Computed values

ordered HfSn$_{0.5}$Ge$_{0.5}$O$_{4}$ (Cmm2, no. 35), N$_{\mathrm{O}}$ center (site 4 of 4), 1 out of 32 by DD-PBE0 -> calculated widest gap near the Fermi level 3.964 eV, calculated gap between filled and empty levels 3.964 eV, net spin moment of the cell 1 μB, largest spin moment on one atom 0.733 μB
SrZnO2 (Pna21), H substituting for O (site 1 of 2), 1 in 16 by GAM (remark: doubtful: it includes the strain energy of another functional's geometry) -> substitution energy 5.15 eV
Tl$_{3}$AsSeS$_{2}$ (Cm, no. 8) by r²SCAN (remark: doubtful: the cell and its end members may not have kept one structure) -> energy of mixing from Tl3AsSe3 and Tl3AsS3 in the R3m structure 1.901 meV/atom
X2 phase Y$_{2}$SiO$_{5}$, Sr$_{\mathrm{Y}}$ center (6-fold site), 1 out of 8 by r²SCAN -> net spin moment of the cell 1 μB, largest spin moment on one atom 0.463 μB
HgTl$_{2}$Se$_{2}$ (Pbam, no. 55), (010) surface plane, 11.4 Å thick film by r²SCAN -> mean distance to the nearest neighbour 2.691 Å, distance between the film's outermost nuclei 9.841 Å, shortest distance between two atoms 2.437 Å
NaHSe (Ama2, no. 40), V$_{\mathrm{Se}}^{0}$ center, 24-atom cell, chemical potentials of the pure elements by r2SCAN+D3(BJ) (remark: doubtful: it includes the strain energy of another functional's geometry) -> defect formation energy 2.31 eV
perovskite Mn$_{2}$CrSbO$_{6}$, V$_{\mathrm{O}}^{0}$ center (site 2 of 3), 40 atoms/cell by SOGGA11 (remark: not the ground state) -> net spin moment of the cell 52 μB, largest spin moment on one atom 4.525 μB
ordered In$_{0.5}$Al$_{0.5}$P$_{0.25}$As$_{0.75}$ (P3m1, no. 156) by HSE -> calculated widest gap near the Fermi level 1.314 eV, calculated gap between filled and empty levels 1.314 eV
TlMgCsCl$_{6}$ (P312, no. 149) by HSE -> lattice constant a 6.684 Å, lattice constant c 7.838 Å
Ga$_{6}$Pt$_{4}$La (P-6m2, no. 187), Au$_{\mathrm{Pt}}$ center (8-fold site), 1 out of 12 by r²SCAN -> density of states within about 0.4 eV of the Fermi level 0.339 states/eV per atom
Ti3InN (Pm-3m), C substituting for N, 1 in 8 by HSE -> calculated gap between filled and empty levels 0.000 eV
RbBiF6 (R-3) by r2SCAN0 -> calculated widest gap near the Fermi level 6.780 eV, calculated gap between filled and empty levels 6.780 eV
CdHg3S2Te2 (R3m) by MACE-MPA-0+D3(BJ) (machine-learned potential) -> energy of formation -0.18 eV per atom
ordered Hf$_{0.5}$Ti$_{0.5}$SSe (P3m1, no. 156), N$_{\mathrm{S}}$ center (site 2 of 4), 1 out of 12 by rVV10 -> density of states within about 0.4 eV of the Fermi level 0.254 states/eV per atom
GaZnMn$_{2}$ (Fm-3m, no. 225), (110) surface plane, 6.2 Å thick film by r2SCAN+rVV10 -> surface energy 1.53 J/m²
PdPt$_{2}$Co (P4/mmm, no. 123) by GGA-PBEsol -> net moment 0.73 μB per atom